According to r²SCAN+U, NiMnIn2O6 (space group P2_1/c, #14) has a ratio of bulk to shear moduli (K/G) of 2.23, a longitudinal sound velocity v_L of 6.65 km s⁻¹, a S-wave velocity V_S of 3.52 km s⁻¹, a mean acoustic wave velocity of 3.94 km s⁻¹, a Debye temperature of 537 K and a minimum lattice thermal conductivity κ_min of 1.6 W/mK. At the DFT-r2SCAN level, LaScPd2 (space group P4/mmm) (remark: metallic, and in good metals electrons carry most of the heat) shows a ratio of bulk to shear moduli (K/G) of 4.10, a longitudinal sound velocity v_L of 3.92 km s⁻¹, a S-wave velocity V_S of 1.68 km s⁻¹, a mean acoustic wave velocity of 1.90 km s⁻¹, a Debye temperature of 205 K and a minimum lattice thermal conductivity κ_min of 0.53 W/mK. According to DFT-r2SCAN, NASICON-type BaZr4(PO4)6 has a ratio of bulk to shear moduli (K/G) of 1.32, a longitudinal sound velocity v_L of 5.99 km s⁻¹, a S-wave velocity V_S of 3.68 km s⁻¹, a mean acoustic wave velocity of 4.06 km s⁻¹, a Debye temperature of 490 K and a minimum lattice thermal conductivity κ_min of 1.2 W/mK. According to r²SCAN+rVV10, CsSmS2 (space group R-3m) has a ratio of bulk to shear moduli (K/G) of 1.69, a longitudinal sound velocity v_L of 4.12 km s⁻¹, a S-wave velocity V_S of 2.37 km s⁻¹, a mean acoustic wave velocity of 2.63 km s⁻¹, a Debye temperature of 252 K and a minimum lattice thermal conductivity κ_min of 0.51 W/mK.